Computed values

Pd₅Hg (C2/m, monoclinic) by DFT-r2SCAN → near-Fermi-level density of states (DOS, window half-width ≈ 0.2 eV) 1.339 states/eV per atom
Mg3Pt3Cu2 (Immm) by PET-OMat-S (machine-learned potential) → isotropic shear modulus μ (Hill approximation) 42.02 GPa, aggregate Young's modulus Y (VRH) 113.2 GPa, isotropic Poisson ratio (VRH) 0.346, polycrystalline longitudinal sound velocity 4.066 km/s, polycrystalline transverse sound velocity 1.971 km/s, Debye temperature from elastic constants 267.0 K
CdSc₂SnO₆ (R3, rhombohedral), with the lattice vectors of MgSc₂SnO₆ by DFT-r2SCAN → isotropic shear modulus μ (Hill approximation) 71.32 GPa, aggregate Young's modulus Y (VRH) 194.0 GPa, second-order elastic constant C11 358.2 GPa, second-order elastic constant C12 222.4 GPa, second-order elastic constant C13 171.9 GPa
LaLuAl₂O₆ (P4/mmm, tetragonal) by DFT-r2SCAN → average volume per atom 10 Å^3/atom
Pt₂Zn₄GaSi (P6̄, hexagonal) by DFT-HSE06 → calculated energy band gap 0.0 eV
PtSi₄ (Ccce, orthorhombic), at p = 2.5 GPa by DFT-PBEsol → average volume per atom 15 Å^3/atom
perovskite CdTiO₃ (Pnma, orthorhombic) by GW (G₀W₀@HSE06) → photon energy at which the absorption coefficient reaches 10 μm⁻¹ 4.194 eV, optical reflectivity at a wavelength of 589 nm 17.09 %, real refractive index (589 nm) 2.409, Im(ñ) at 589 nm 0.000, real refractive index (193 nm) 1.728, Im(ñ) at 193 nm 1.304
CdMn₃Se₂Te₂ (R3m, rhombohedral), at p = 0.5 GPa by HISS (remark: not the ground state) → highest spin magnetic moment among all atomic sites 4.648 μB
C₂H₇N₃O₂ (P1̄, triclinic), at p = 4 GPa by DFT (LDA) → CBM effective mass 2.72 m0
VCr₂GaB₄ (Pmmm, orthorhombic) by DFT (LDA) → near-Fermi-level density of states (DOS, window half-width ≈ 0.2 eV) 0.480 states/eV per atom
CoPdAs (P4/nmm, tetragonal) by RPA@r2SCAN → E_f -0.3 eV/atom
SnSeO₅ (C2/c, monoclinic) by BEEF-vdW → photon energy at which the absorption coefficient reaches 10 μm⁻¹ 3.567 eV, optical reflectivity at a wavelength of 589 nm 11.88 %, real refractive index (589 nm) 2.052, Im(ñ) at 589 nm 0.002, real refractive index (193 nm) 1.842, Im(ñ) at 193 nm 0.635
SiTe (Cmc2₁, orthorhombic), initial space group Cmc21 by vdW-DF → calculated minimum direct band gap 0.268 eV
W₂Ru₅Co (Amm2, orthorhombic) by DFT-PBEsol → bulk modulus K 334 GPa
Cd₃Hg₂S₅ (Imm2, orthorhombic) by evGW@r2SCAN → calculated energy band gap 1.2 eV
Ni₃In₂ (P3̄m1, trigonal) by PET-OMat-S (machine-learned potential) (remark: without LO-TO splitting) → ω_max(Γ) 222 cm-1